First-principles data

r2SCAN+rVV10 gives a polar Pca2_1 Hf0.5Zr0.5O2(001) slab between the O faces of two RuO2(100) electrodes shorted together (8 cation planes thick, ordered alloy, rutile RuO2 strained to fit the film, abrupt single-domain model, polarization counted from cubic fluorite, with 1/2 O removed and 1/2 F added for each outermost cation at its top interface, polarized away from the top interface) (remark: not checked against measurements; an energy is sensitive to spin; the reference film became distorted at an interface; includes any change in the interface's reconstruction) an energy change from the stoichiometric interface (relative to O2 and F2 at 0 K, uncorrected) of -1.93 eV per O replaced.
r2SCAN+rVV10 gives FE Hf0.5Zr0.5O2(111) (Pca2_1) between (111)-oriented iridium plates with no voltage across them (6 cation planes thick, ordered alloy, fcc Ir strained to fit the film, abrupt single-domain model, polarization counted from cubic fluorite, with 1/2 O removed and 1/2 N added for each outermost cation at its top interface, polarized away from the top interface) (remark: not checked against measurements; includes any change in the interface's reconstruction) an energy change from the stoichiometric interface (relative to O2 and N2 at 0 K, uncorrected) of 2.65 eV per O replaced.
spin-polarized r2SCAN+rVV10 on geometries relaxed without spin gives a polar Pca2_1 Hf0.5Zr0.5O2(001) slab between the Ta faces of two TaN(111) electrodes shorted together (8 cation planes thick, ordered alloy, rock-salt TaN strained to fit the film, abrupt single-domain model, polarization counted from cubic fluorite, with 1/2 O removed and 1/2 F added for each outermost cation at its top interface, polarized toward the top interface) (remark: not checked against measurements; an electrode reconstructed; an electrode reconstructed in the reference capacitor; includes any change in the interface's reconstruction) an energy change from the stoichiometric interface (relative to O2 and F2 at 0 K, uncorrected) of 0.16 eV per O replaced.